Simulation summary

* zinc-blende gallium phosphide, V_P–Cd_Ga pair, charge +1, spin 1/2, about Cs symmetry, nucleus: Ga with 4 P at 2.36 to 2.39 Å, 3.68 Å from the atom with the most spin, mean of 2 alike, the higher in isotropic coupling's size of 2 such: HSE06 hybrid DFT (remark: this charge is never the stable one; the isotropic part lacks core polarization) isotropic ⁶⁹Ga hyperfine coupling a 27.1 MHz, axial ⁶⁹Ga hyperfine coupling b (A∥ = a + 2b) 1.88 MHz
* reaction HI* → H* + I* on Ru(0001) precovered with 2.5 acac per nm², 1.59 nm² cell, acac: acetylacetonate: optB88-vdW//rev-vdW-DF2 (remark: the same calculation in rev-vdW-DF2 missed its lab check on clean surfaces' barriers; the layer rearranges into a higher form than its reference, and a lower one may exist; a lower path, on which other bonds change too, may exist; the clean surface's value is doubtful; the saddle is mainly another motion than the bond's breaking; it binds differently on the clean surface; the clean surface's cell may differ in width) energy of the transition state less that on the clean surface, both relative to the gas 0.68 eV
* monoclinic zirconia [#14], Sr_Zr–C_O pair, charge -1, spin 1/2, on the O site with 3 Zr at a mean 2.09 Å, about C1 symmetry, nucleus: O with 3 Zr at 2.04 to 2.16 Å, 2.73 Å from the atom with the most spin: PBEsol on HSE06 geometries isotropic ¹⁷O hyperfine coupling a -6.89 MHz, axial ¹⁷O hyperfine coupling b (A∥ = a + 2b) -4.23 MHz, net spin on the atom (in its Voronoi cell) 0.036 electrons
* an O vacancy near the interface of amorphous HfO2 on amorphous SiO2, 0.8 Å into the amorphous SiO2 from interface 1: r2SCAN meta-GGA (remark: one site in one model; one charge is only metastable; a lower state of another sort isn't counted; the same calculation in HSE06 missed its lab check) transition level above valence band of amorphous HfO2 (0/-2) 4.87 eV
* aqueous cleavage of the Ge-Si bond of GeH2-Si on an edge of a ten-atom cage cut from silicon and capped with H, as on a (100) face, with Si elsewhere (a cluster model of SiGe) by water, +3 explicit H2O, pure H2O, direct, no adduct: r2SCAN-D4/SMD//B3LYP-D4 (remark: this method missed its lab check; the change with temperature is unreliable; rough, as its top isn't a saddle; ωB97M-V's barriers for Ge and SiGe are far above those from measured etch rates) log10 of the Eyring rate per bond in s⁻¹ (80 °C, in pure water) -14.7, log10 of the Eyring rate per bond in s⁻¹ (160 °C, in pure water) -11.0
* amorphous In-Ga-Zn oxide (In:Ga:Zn = 2:1:3), Zn atom (bonded to 4 O; 3.98 Å from the defect) (the higher in coupling of 2 such) at an O vacancy (charge +2; the missing O was bonded to 3 In and 1 Zn; nearest metals In at 2.2 Å, Zn at 2.4 Å, In at 2.4 Å, In at 2.5 Å and Zn at 2.8 Å): LAK on r2SCAN geometries (remark: such values missed their lab check; a learned potential made the glass) quadrupole coupling C_Q of ⁶⁷Zn 40.8 MHz
* amorphous SiO2 with 4.1 F per nm², etch step (*O)2SiF2 + CF2(g) → (*O)SiF2-CF2-*O (CF2 inserting into the Si-O back bond; once the site has reacted with 1 HF), at a site with one Si that starts bonded to F at 1.56, F at 1.57, O at 1.60 and O at 1.60 Å, whose 1.60 Å bond breaks, 1.45 nm² cell: transition-state theory on HSE06-D3(BJ)//r2SCAN+rVV10 (remark: r2SCAN+rVV10 missed its lab check on barriers; one patch of a glass that a learned potential made; one site of one small amorphous model; the surface is metastable, as it has a lower form) log10 of the rate of crossing the barrier in s⁻¹ (from the gas at 1 Torr, per free site, 25 °C) -6.9, log10 of the rate of crossing the barrier in s⁻¹ (from the gas at 1 Torr, per free site, 250 °C) -3.6, log10 of the rate of crossing the barrier in s⁻¹ (from the gas at 1 Torr, per free site, 600 °C) -1.6, log10 of the rate constant of crossing the barrier in s⁻¹ (from the adsorbed state, 25 °C) 0.1, log10 of the rate constant of crossing the barrier in s⁻¹ (from the adsorbed state, 250 °C) 4.5
* gas-phase dissociative ionization e⁻ + Sn(NMe2) → Sn + NMe2⁺ (rearranged) + 2 e⁻: PBE0-D3(BJ)//ωB97X-D3(BJ) (remark: not checked against measurements; an atom's spin-orbit lowering may be too small) thermochemical threshold energy at 0 K 8.34 eV
* ordered In₀.₅Al₀.₅P [#115], Ce_In: HSE06 hybrid DFT (remark: not checked against measurements) only stable charge 0.00 e
* MoI₄/N(CH₃)₂-covered tetragonal MoSi₂(112) (Si-terminated, 4.0 N(CH₃)₂/nm²), simulation cell of 1.24 nm² in the surface plane: rev-vdW-DF2 (remark: it may split as it lands) shortest bond from adsorbate I to surface Si 3.05 Å, longest Mo-I bond length within the adsorbate 2.64 Å
* amorphous InGaZnO4 with 6.9 OH per nm², band of the antisymmetric C-H stretch of CH3 bonded to C (6 modes per cell) at the reacting site before the step O-H* + O-SiH2(NHtBu)* → (O)2SiH2* + tBuNH2 (earlier: SiH2(NHtBu)2 binds at O-H and loses NHtBu as tBuNH2), 1.2 nm² cell: DFT (PBEsol) (remark: not checked against measurements; one small patch, and a learned potential made the glass; rough, from few k-points) infrared intensity (per cell, summed over both in-plane directions) 61 km/mol
* COOH(ads) on (CH₃)₃CN-precovered Mo(110) with a (CH₃)₃CN areal density of 1.7 × 10^14 cm⁻², simulation cell of 1.75 nm² in the surface plane: rev-vdW-DF2 shortest bond from adsorbate O to surface Mo 2.16 Å, shortest bond from adsorbate C to surface Mo 2.12 Å, longest O-C bond length within the adsorbate 1.37 Å, O-H bond length within the adsorbate 0.98 Å
* hydroxylated (001) surface of monoclinic HfO₂ with 7.6 bridging OH groups per nm², N atom (in C12H29N3Ta; bonded to 2 C and Ta, and to Hf of the surface) of the adsorbed product of the step O-H* + Ta(NtBu)(NEt2)3 → O-Ta(NtBu)(NEt2)2* + HNEt2, at a coverage of 0.95/nm²: r2SCAN+rVV10 (remark: the product may have lower forms) shortest bond length N-C 1.48 Å, longest bond length N-C 1.50 Å, bond length N-Ta 2.14 Å, bond length N-Hf (to the surface) 2.55 Å, height above the adsorbate-free surface's top heavy atom 1.5 Å
* bixbyite In2O3 [Ia-3], Al on In's site next to Mo on In's site, charge +1, spin 1, on the In site with 6 O at a mean 2.18 Å and the In site with 6 O at a mean 2.19 Å, about C1 symmetry, nucleus: Mo with 6 O at 2.01 to 2.17 Å, part of the defect and with the most spin: PBEsol on HSE06 geometries (remark: not a gapped ground state in this method) net spin on the atom (in its Voronoi cell) 1.327 electrons
* hydroxylated α-Al₂O₃(0001) with 15.3 bridging OH per nm², reaction O-H* + O-Al(NMe2)2* → (O)2Al(NMe2)* + HNMe2 (later ligand exchange; following O-H* + Al(NMe2)3 → O-Al(NMe2)2* + HNMe2; the grafted Al is bonded to one O and one OH of the surface), periodic cell with a 1.37 nm² cross section: HSE06-D3(BJ)//r2SCAN+rVV10 lowest unoccupied level of the slab (after the step, with any gaseous product gone, relative to vacuum) -0.92 eV
* rutile tin dioxide [#136], Cd_Sn, charge 0, spin 1, about D2h symmetry, nucleus: Sn with 6 O at 2.05 to 2.07 Å, 2.05 Å from the atom with the most spin, mean of 8 alike: HSE06 hybrid DFT (remark: the isotropic part lacks core polarization) isotropic ¹¹⁹Sn hyperfine coupling a 84.7 MHz, axial ¹¹⁹Sn hyperfine coupling b (A∥ = a + 2b) -1.35 MHz